Calculated properties

Calculations on Pd5Pb3 (C2/c) (r2SCAN structure, axes c < b < a) with PBEsol + Boltzmann transport with a constant mean free path (remark: the same calculation in r2SCAN missed its lab check) yield an ordinary Hall coefficient R0 in the weak-field limit at 295 K, averaged over directions (negative for electron-like carriers) of 0.057 ×10⁻¹⁰ m³/C.
Calculations on TaRhP (Pnma, orthorhombic) (r2SCAN-optimized geometry with lattice parameters b < a < c) with LAK + Boltzmann transport with a constant mean free path (remark: the same calculation in r2SCAN missed its lab check) yield a weak-field ordinary Hall coefficient at 295 K with the magnetic field along the a axis of -0.220 ×10⁻¹⁰ m³/C, an ordinary low-field Hall coefficient RH for B ∥ b at 295 K (negative for electrons) of -5.25 ×10⁻¹⁰ m³/C, a low-field ordinary RH (295 K, H ∥ c) of -3.82 ×10⁻¹⁰ m³/C and an ordinary Hall coefficient R0 in the weak-field limit at 295 K, averaged over directions (negative for electron-like carriers) of -3.10 ×10⁻¹⁰ m³/C.
With LAK + Boltzmann transport with a constant mean free path, we obtain for mitrofanovite Pt3Te4 (R-3m, rhombohedral) (relaxed using the r2SCAN functional) (remark: the same calculation in r2SCAN missed its lab check; without dispersion, so weakly bound layers or chains may lie too far apart; so anisotropic that a polycrystal's value can lie far from the mean) a weak-field ordinary Hall coefficient at 295 K with the magnetic field along the a axis of 4.55 ×10⁻¹⁰ m³/C, a low-field ordinary RH (295 K, H ∥ c) of 4.96 ×10⁻¹⁰ m³/C and an ordinary Hall coefficient R0 in the weak-field limit at 295 K, averaged over directions (negative for electron-like carriers) of 4.69 ×10⁻¹⁰ m³/C.
Calculations on Ca3Al2Si2 (Immm) (r2SCAN structure, axes a < b < c) with r²SCAN + Boltzmann transport with a constant relaxation time (remark: this method missed its lab check on Hall coefficients for a constant mean free path; a component's sign depends on the scattering that is assumed; so anisotropic that a polycrystal's value can lie far from the mean) yield a weak-field ordinary Hall coefficient at 295 K with the magnetic field along the a axis of 3.40 ×10⁻¹⁰ m³/C, an ordinary low-field Hall coefficient RH for B ∥ b at 295 K (negative for electrons) of -0.860 ×10⁻¹⁰ m³/C, a low-field ordinary RH (295 K, H ∥ c) of 4.67 ×10⁻¹⁰ m³/C and an ordinary Hall coefficient R0 in the weak-field limit at 295 K, averaged over directions (negative for electron-like carriers) of 2.40 ×10⁻¹⁰ m³/C.
With r²SCAN + SOC + Boltzmann transport with a constant mean free path, we obtain for ZrPdSb (Pnma, orthorhombic) (r2SCAN-optimized geometry with lattice parameters b < a < c) (remark: the same calculation in r2SCAN missed its lab check) a weak-field ordinary Hall coefficient at 295 K with the magnetic field along the a axis of 11.7 ×10⁻¹⁰ m³/C, an ordinary low-field Hall coefficient RH for B ∥ b at 295 K (negative for electrons) of 5.25 ×10⁻¹⁰ m³/C, a low-field ordinary RH (295 K, H ∥ c) of 6.07 ×10⁻¹⁰ m³/C and an ordinary Hall coefficient R0 in the weak-field limit at 295 K, averaged over directions (negative for electron-like carriers) of 7.67 ×10⁻¹⁰ m³/C.
Calculations on Na2Tl (C222_1, orthorhombic) (after r2SCAN structural relaxation, unit cell with a < c < b) with LAK + Boltzmann transport with a constant relaxation time (remark: the same calculation in r2SCAN missed its lab check on Hall coefficients for a constant mean free path) yield a weak-field ordinary Hall coefficient at 295 K with the magnetic field along the a axis of -21.1 ×10⁻¹⁰ m³/C, an ordinary low-field Hall coefficient RH for B ∥ b at 295 K (negative for electrons) of -86.0 ×10⁻¹⁰ m³/C, a low-field ordinary RH (295 K, H ∥ c) of -139 ×10⁻¹⁰ m³/C and an ordinary Hall coefficient R0 in the weak-field limit at 295 K, averaged over directions (negative for electron-like carriers) of -82.2 ×10⁻¹⁰ m³/C.
Calculations on CaGaSn (P6_3/mmc, hexagonal) (relaxed using the r2SCAN functional) with LAK + Boltzmann transport with a constant mean free path (remark: the same calculation in r2SCAN missed its lab check; a component's sign depends on the scattering that is assumed) yield a weak-field ordinary Hall coefficient at 295 K with the magnetic field along the a axis of -51.1 ×10⁻¹⁰ m³/C, a low-field ordinary RH (295 K, H ∥ c) of -48.3 ×10⁻¹⁰ m³/C and an ordinary Hall coefficient R0 in the weak-field limit at 295 K, averaged over directions (negative for electron-like carriers) of -50.2 ×10⁻¹⁰ m³/C.
With LAK + Boltzmann transport with a constant relaxation time, we obtain for MgZn2-type ZrRe2 (relaxed using the r2SCAN functional) (remark: the same calculation in r2SCAN missed its lab check on Hall coefficients for a constant mean free path) a weak-field ordinary Hall coefficient at 295 K with the magnetic field along the a axis of -1.01 ×10⁻¹⁰ m³/C, a low-field ordinary RH (295 K, H ∥ c) of 3.98 ×10⁻¹⁰ m³/C and an ordinary Hall coefficient R0 in the weak-field limit at 295 K, averaged over directions (negative for electron-like carriers) of 0.653 ×10⁻¹⁰ m³/C.
With LAK + Boltzmann transport with a constant mean free path, we obtain for Ti2Rh6B (Fm-3m) (r2SCAN structure) (remark: the same calculation in r2SCAN missed its lab check) an ordinary Hall effect (OHE) coefficient at 295 K (weak field, negative for electrons) of 0.125 ×10⁻¹⁰ m³/C.
Calculations on LaNiGa2 (Cmmm, orthorhombic) (after r2SCAN structural relaxation, unit cell with a < c < b) with r²SCAN + Boltzmann transport with a constant mean free path (remark: this method missed its lab check; the bands' parts of the mean Hall coefficient nearly cancel, so unequal scattering could change even its sign; so anisotropic that a polycrystal's value can lie far from the mean) yield a weak-field ordinary Hall coefficient at 295 K with the magnetic field along the a axis of -0.480 ×10⁻¹⁰ m³/C, an ordinary low-field Hall coefficient RH for B ∥ b at 295 K (negative for electrons) of 0.011 ×10⁻¹⁰ m³/C, a low-field ordinary RH (295 K, H ∥ c) of 3.20 ×10⁻¹⁰ m³/C and an ordinary Hall coefficient R0 in the weak-field limit at 295 K, averaged over directions (negative for electron-like carriers) of 0.910 ×10⁻¹⁰ m³/C.
Calculations on Zr2Ni2Sn (P4/mbm, tetragonal) (relaxed using the r2SCAN functional) with LAK + Boltzmann transport with a constant mean free path (remark: the same calculation in r2SCAN missed its lab check; the mean Hall coefficient's sign depends on the scattering that is assumed; so anisotropic that a polycrystal's value can lie far from the mean) yield a weak-field ordinary Hall coefficient at 295 K with the magnetic field along the a axis of 0.879 ×10⁻¹⁰ m³/C, a low-field ordinary RH (295 K, H ∥ c) of 5.39 ×10⁻¹⁰ m³/C and an ordinary Hall coefficient R0 in the weak-field limit at 295 K, averaged over directions (negative for electron-like carriers) of 2.38 ×10⁻¹⁰ m³/C.
With PBEsol + Boltzmann transport with a constant relaxation time, we obtain for SrNi2Ge2 (I4/mmm, tetragonal) (relaxed using the r2SCAN functional) (remark: the same calculation in r2SCAN missed its lab check on Hall coefficients for a constant mean free path) a weak-field ordinary Hall coefficient at 295 K with the magnetic field along the a axis of 1.61 ×10⁻¹⁰ m³/C, a low-field ordinary RH (295 K, H ∥ c) of 0.372 ×10⁻¹⁰ m³/C and an ordinary Hall coefficient R0 in the weak-field limit at 295 K, averaged over directions (negative for electron-like carriers) of 1.20 ×10⁻¹⁰ m³/C.
Calculations on LaAuSb2 (P4/nmm, tetragonal) (relaxed using the r2SCAN functional) with HSE06 + Boltzmann transport with a constant relaxation time (remark: the same calculation in r2SCAN missed its lab check on Hall coefficients for a constant mean free path; without dispersion, so weakly bound layers or chains may lie too far apart; the mean Hall coefficient's sign depends on the scattering that is assumed; so anisotropic that a polycrystal's value can lie far from the mean) yield a weak-field ordinary Hall coefficient at 295 K with the magnetic field along the a axis of -12.4 ×10⁻¹⁰ m³/C, a low-field ordinary RH (295 K, H ∥ c) of 0.873 ×10⁻¹⁰ m³/C and an ordinary Hall coefficient R0 in the weak-field limit at 295 K, averaged over directions (negative for electron-like carriers) of -7.98 ×10⁻¹⁰ m³/C.
With r²SCAN + Boltzmann transport with a constant mean free path, we obtain for CdMo6Se8 (R-3, rhombohedral) (relaxed using the r2SCAN functional) (remark: this method missed its lab check; the bands' parts of the mean Hall coefficient nearly cancel, so unequal scattering could change even its sign) a weak-field ordinary Hall coefficient at 295 K with the magnetic field along the a axis of 6.96 ×10⁻¹⁰ m³/C, a low-field ordinary RH (295 K, H ∥ c) of 6.49 ×10⁻¹⁰ m³/C and an ordinary Hall coefficient R0 in the weak-field limit at 295 K, averaged over directions (negative for electron-like carriers) of 6.80 ×10⁻¹⁰ m³/C.
Calculations on L1₁-ordered PtCu (relaxed using the r2SCAN functional) with PBEsol + Boltzmann transport with a constant relaxation time (remark: the same calculation in r2SCAN missed its lab check on Hall coefficients for a constant mean free path; the mean Hall coefficient's sign depends on the scattering that is assumed; so anisotropic that a polycrystal's value can lie far from the mean) yield a weak-field ordinary Hall coefficient at 295 K with the magnetic field along the a axis of -0.074 ×10⁻¹⁰ m³/C, a low-field ordinary RH (295 K, H ∥ c) of 1.24 ×10⁻¹⁰ m³/C and an ordinary Hall coefficient R0 in the weak-field limit at 295 K, averaged over directions (negative for electron-like carriers) of 0.363 ×10⁻¹⁰ m³/C.
With r²SCAN + SOC + Boltzmann transport with a constant mean free path, we obtain for C54 TiGe2 (Fddd) (r2SCAN structure, axes a < b < c) (remark: the same calculation in r2SCAN missed its lab check; the mean Hall coefficient's sign depends on the scattering that is assumed) a weak-field ordinary Hall coefficient at 295 K with the magnetic field along the a axis of 2.25 ×10⁻¹⁰ m³/C, an ordinary low-field Hall coefficient RH for B ∥ b at 295 K (negative for electrons) of 1.77 ×10⁻¹⁰ m³/C, a low-field ordinary RH (295 K, H ∥ c) of 0.959 ×10⁻¹⁰ m³/C and an ordinary Hall coefficient R0 in the weak-field limit at 295 K, averaged over directions (negative for electron-like carriers) of 1.66 ×10⁻¹⁰ m³/C.